unpassivated diamond (100) 2×1 with symmetric dimers, O atom (bonded to H and C; donating an H bond to O) of intact adsorbed acetylacetone (enol), adsorption density 0.99 nm⁻²
functional: r2SCAN ΔSCF on r2SCAN+rVV10 geometries
remark: at best metastable, as a reacted form is lower
BE(O 1s) relative to E_vac of the surface prior to adsorption (single-line experimental calibration): 537.41 eV

hydroxylated (-111) surface of monoclinic ZrO2 with 4.5 bridging OH groups per nm², O atom (bonded to C and Si; one of 3 alike) of intact adsorbed (3-aminopropyl)triethoxysilane, adsorption density 0.75 nm⁻²
functional: PBEsol ΔSCF on r2SCAN+rVV10 geometries
remark: its lab check passed, but had no case like this; a bond of the surface opens
BE(O 1s) relative to E_vac of the surface prior to adsorption (single-line experimental calibration): 537.66 eV
O 1s BE shift from the substrate signal: 2.84 eV

α-Al2O3(1-102) after hydroxylation, with 4.1 OH/nm² in terminal and 4.1 OH/nm² in bridging positions, O atom (bonded to H and C, and to Al of the surface; donating an H bond to O) of intact adsorbed acetic acid, adsorption density 0.82 nm⁻²
functional: HSE06 ΔSCF on r2SCAN+rVV10 geometries
remark: a bond of the surface opens
BE(O 1s) relative to E_vac of the surface prior to adsorption (single-line experimental calibration): 537.71 eV
O 1s BE shift from the substrate signal: 1.95 eV

chlorine-passivated Si(111) surface with one Cl per outermost Si atom, O atom (bonded to 2 Si of the surface; one of 2 alike) of reacted RuO4 (split into ClO2Ru (with Cl from the slab, on Si) and 2 × O (on Si)), adsorption density 0.87 nm⁻²
functional: HSE06 ΔSCF on r2SCAN+rVV10 geometries
remark: its lab check passed, but had no case like this; other products may be lower
BE(O 1s) relative to E_vac of the surface prior to adsorption (single-line experimental calibration): 536.68 eV

clean hexagonal 4H-SiC(11-20), O atom (bonded to C, and to Si of the surface) of intact adsorbed acetylacetone (enol), adsorption density 0.93 nm⁻²
functional: r2SCAN ΔSCF on r2SCAN+rVV10 geometries
remark: at best metastable, as a reacted form is lower
BE(O 1s) relative to E_vac of the surface prior to adsorption (single-line experimental calibration): 536.50 eV

α-cristobalite SiO2(101) with 4.9 single silanols per nm², O atom (in GeH3O3; bonded to O and Ge) of the adsorbed product of the step O-GeH3* + O3 → O-GeH2(OOOH)* (earlier: Ge2H6 binds at O-H and loses GeH3 as GeH4; GeH3 = germyl), coverage 0.61 per nm²
functional: HSE06 ΔSCF on r2SCAN+rVV10 geometries
remark: its lab check passed, but had no case like this; the product may have lower forms
BE(O 1s) relative to E_vac of the surface prior to adsorption (single-line experimental calibration): 538.76 eV
O 1s BE shift from the substrate signal: 0.81 eV

amorphous Ta2O5 with 4.7 OH groups/nm², O atom (in C4H10AlO; bonded to C and Al; accepting an H bond from O) of the adsorbed product of the step O-H* + AlMe2(OiPr) → O-AlMe(OiPr)* + CH4, adsorption density 0.79 nm⁻²
functional: HSE06 ΔSCF on r2SCAN+rVV10 geometries
remark: its lab check passed, but had no case like this; one small patch, and a learned potential made the glass; the surface is metastable, as it has a lower form; the product may have lower forms
BE(O 1s) relative to E_vac of the surface prior to adsorption (single-line experimental calibration): 535.65 eV
O 1s BE shift from the substrate signal: 0.33 eV

amorphous HfO2 with 6.7 OH groups/nm², surface O atom (bonded to H and Hf, and to Al of the adsorbate; level with the adsorbate-free surface's top heavy atom; one of 2 alike) beside intact adsorbed AlMeCl2, adsorption density 0.84 nm⁻²
functional: r2SCAN ΔSCF on r2SCAN+rVV10 geometries
remark: its lab check passed, but had no case like this; one small patch, and a learned potential made the glass; partly dissociated, with a bond stretched by over 18%
BE(O 1s) relative to E_vac of the surface prior to adsorption (single-line experimental calibration): 537.03 eV
O 1s BE shift from the substrate signal: 2.68 eV
initial-state part of BE(O 1s) − BE(substrate O 1s): 1.21 eV
final-state relaxation term in BE(O 1s) − BE(substrate O 1s): 1.47 eV

pristine MgO(100), surface O atom (bonded to 4 Mg, and to Al of the adsorbate; 0.3 Å above the adsorbate-free surface's top heavy atom) beside the adsorbed product of the step AlMe3 → AlMe2* + Me*, adsorption density 0.71 nm⁻²
functional: r2SCAN ΔSCF on r2SCAN+rVV10 geometries
remark: its lab check passed, but had no case like this; the product may have lower forms
BE(O 1s) relative to E_vac of the surface prior to adsorption (single-line experimental calibration): 534.46 eV
O 1s BE shift from the substrate signal: 0.59 eV
initial-state part of BE(O 1s) − BE(substrate O 1s): 0.85 eV
final-state relaxation term in BE(O 1s) − BE(substrate O 1s): -0.26 eV

amorphous InGaZnO4 with 6.9 OH per nm², O atom (in C8H19N2OW; bonded to H and W; accepting an H bond from O) of the adsorbed product of the step O-W(NtBu)2(NMe2)* + H2O → O-W(NtBu)2(OH)* + HNMe2 (earlier: W(NtBu)2(NMe2)2 binds at O-H and loses NMe2 as HNMe2), coverage 0.86 per nm²
functional: PBEsol ΔSCF on r2SCAN+rVV10 geometries
remark: its lab check passed, but had no case like this; one small patch, and a learned potential made the glass; the surface is metastable, as it has a lower form; the product may have lower forms
BE(O 1s) relative to E_vac of the surface prior to adsorption (single-line experimental calibration): 536.55 eV
O 1s BE shift from the substrate signal: 1.91 eV

hydroxylated wurtzite ZnO(10-10), with 3.0 terminal OH, 3.0 bridging OH and 3.0 H2O per nm², surface O atom (bonded to H, and to Si of the adsorbate; accepting an H bond from O, donating an H bond to Cl; 0.9 Å above the adsorbate-free surface's top heavy atom) beside reacted SiMe3Cl (split into C3H10OSi (with OH from the slab, with no bond to the surface) and Cl (on Zn)), coverage 0.75 per nm²
functional: PBEsol ΔSCF on r2SCAN+rVV10 geometries
remark: its lab check passed, but had no case like this; other products may be lower
BE(O 1s) relative to E_vac of the surface prior to adsorption (single-line experimental calibration): 536.78 eV
O 1s BE shift from the substrate signal: 1.73 eV

bare bixbyite Y2O3(111), O atom (in CHO2; bonded to C, and to Y of the surface) of reacted HCOOH (split into CHO2 (on Y) and H (on O)), coverage 0.52 per nm²
functional: PBEsol ΔSCF on r2SCAN+rVV10 geometries
remark: its lab check passed, but had no case like this; other products may be lower; less sure, as electrons probably drifted into a level that the hole pulls down
BE(O 1s) relative to E_vac of the surface prior to adsorption (single-line experimental calibration): 537.12 eV
O 1s BE shift from the substrate signal: 3.08 eV

TiN(111) slab capped by a complete O plane in place of the next N plane, with one O–H bond per three capping O atoms, surface O atom (bonded to 3 Ti; 0.2 Å below the adsorbate-free surface's top heavy atom) beside the adsorbed product of the step O-H* + AlMe3 → O-AlMe2* + CH4, adsorption density 1.08 nm⁻²
functional: PBEsol ΔSCF on r2SCAN+rVV10 geometries
remark: its lab check passed, but had no case like this; an idealized termination; the product may have lower forms
binding energy of the O 1s photoemission line (zero at the Fermi level, calibrated using one measured line): 530.20 eV

β-Ga2O3 (010) surface without adsorbates, surface O atom (bonded to 2 Ga, and to Hf of the adsorbate; 0.1 Å below the adsorbate-free surface's top heavy atom) beside intact adsorbed HfCl4, adsorption density 0.73 nm⁻²
functional: r2SCAN ΔSCF on r2SCAN+rVV10 geometries
remark: its lab check passed, but had no case like this; the surface is metastable, as it has a lower form; at best metastable, as a reacted form is lower; a bond of the surface opens
BE(O 1s) relative to E_vac of the surface prior to adsorption (single-line experimental calibration): 536.78 eV
O 1s BE shift from the substrate signal: 0.44 eV
initial-state part of BE(O 1s) − BE(substrate O 1s): 0.56 eV
final-state relaxation term in BE(O 1s) − BE(substrate O 1s): -0.12 eV

pristine InP(110), O atom (in O3Ru; bonded to Ru, and to P and In of the surface) of reacted RuO4 (split into O3Ru (on In and P) and O (on In and P)), adsorption density 0.68 nm⁻²
functional: PBEsol ΔSCF on r2SCAN+rVV10 geometries
remark: its lab check passed, but had no case like this; other products may be lower
BE(O 1s) relative to E_vac of the surface prior to adsorption (single-line experimental calibration): 536.63 eV

hydroxylated (001) face of anatase-phase TiO2 bearing 4.7 terminal OH groups per square nanometer, surface O atom (bonded to H and Ti, and to Mg of the adsorbate; donating an H bond to O; 0.3 Å below the adsorbate-free surface's top heavy atom; one of 2 alike) beside the adsorbed product of the step O-H* + MgCp2 → O-Mg(C5H5)* + CpH, adsorption density 0.78 nm⁻²
functional: r2SCAN ΔSCF on r2SCAN+rVV10 geometries
remark: its lab check passed, but had no case like this; the real surface's full reconstruction is left out; the product may have lower forms
BE(O 1s) relative to E_vac of the surface prior to adsorption (single-line experimental calibration): 536.52 eV
O 1s BE shift from the substrate signal: 0.86 eV
initial-state part of BE(O 1s) − BE(substrate O 1s): -0.16 eV
final-state relaxation term in BE(O 1s) − BE(substrate O 1s): 1.02 eV

W(110)/amorphous Al2O3/W(110) with an excess of 6.2 O atoms nm⁻², added O atom (bonded to 1 Al at 1.82 Å and 3 W at 2.02 to 2.36 Å; 1.3 Å outside the electrode's outer plane) at interstitial O (1.3 Å outside the electrode's outer plane) in a stack
functional: PBEsol ΔSCF on r2SCAN geometries
remark: atoms' shifts narrowly missed their lab check; one small model of the interface; the stack has a lower, rebuilt form; the oxide's binding energies are probably too high
O 1s CEBE (zero at EF, scale calibrated to one measured line): 531.52 eV

hydroxylated hexagonal La2O3(0001) with a surface OH concentration of 10.0 × 10¹⁴ cm⁻², O atom (in C7H12NOZr; bonded to H and Zr; accepting 2 H bonds from O) of the adsorbed product of the step O-Zr(C5H5)(NMe2)2* + H2O → O-Zr(C5H5)(NMe2)(OH)* + HNMe2 (earlier: ZrCp(NMe2)3 binds at O-H and loses NMe2 as HNMe2), adsorption density 0.83 nm⁻²
functional: r2SCAN ΔSCF on r2SCAN+rVV10 geometries
remark: its lab check passed, but had no case like this; one of several forms of this termination; the surface is metastable, as it has a lower form; the product may have lower forms; a little less sure, as it converged slowly
BE(O 1s) relative to E_vac of the surface prior to adsorption (single-line experimental calibration): 534.57 eV

dimerized Ge(100) (2×1) with a monolayer of H, one on each dimer atom, O atom (in HO3; bonded to O, and to Ge of the surface) of reacted O3 (turned into HO3 (with H from the slab, on Ge)), adsorption density 0.78 nm⁻²
functional: PBEsol ΔSCF on r2SCAN+rVV10 geometries
remark: other products may be lower; less sure, as electrons probably drifted into a level that the hole pulls down
BE(O 1s) relative to E_vac of the surface prior to adsorption (single-line experimental calibration): 536.54 eV

bare Al(111), O atom (bonded to H and C, and to Al of the surface) of intact adsorbed HCOOH, coverage 0.91 per nm²
functional: RPBE ΔSCF on r2SCAN+rVV10 geometries
remark: its lab check passed, but had no case like this
binding energy of the O 1s photoemission line (zero at the Fermi level, calibrated using one measured line): 533.23 eV

pristine In0.5Ga0.5As(110), O atom (bonded to O, and to As of the surface) of intact adsorbed O3, adsorption density 0.69 nm⁻²
functional: PBEsol ΔSCF on r2SCAN+rVV10 geometries
remark: its lab check passed, but had no case like this; the alloy is an ordered stand-in; at best metastable, as a reacted form is lower; less sure, as electrons probably drifted into a level that the hole pulls down
BE(O 1s) relative to E_vac of the surface prior to adsorption (single-line experimental calibration): 536.66 eV

metal-insulator-metal stack of monoclinic (010) HfO2 with (001) TiN electrodes, added O atom (bonded to 6 Ti at 2.18 to 2.21 Å; 4.2 Å into the electrode from the electrode's outer plane) at O on N's site (4.2 Å into the electrode from the electrode's outer plane) in a stack
functional: LAK ΔSCF on r2SCAN geometries
remark: atoms' shifts narrowly missed their lab check; one small model of the interface; the stack has a lower, rebuilt form
O 1s CEBE (zero at EF, scale calibrated to one measured line): 531.34 eV

amorphous SiO2 on (001) β-Ga2O3, mean line of the regular O atoms inside the amorphous SiO2 in a stack
functional: HSE06 ΔSCF
remark: one small model of the interface; includes this model's interface dipole
core-level O 1s binding energy (from the valence band maximum of β-Ga2O3, calibrated to one measured line): 528.75 eV

β-Si3N4 (0001) with surface densities of 6.0 nm⁻² for NH2 and 6.0 nm⁻² for NH, O atom (in a molecule with no bond to the surface; bonded to C and Hf) of intact adsorbed Hf(MeCp)2Me(OMe), adsorption density 0.67 nm⁻²
functional: PBEsol ΔSCF on r2SCAN+rVV10 geometries
remark: its lab check passed, but had no case like this
BE(O 1s) relative to E_vac of the surface prior to adsorption (single-line experimental calibration): 535.51 eV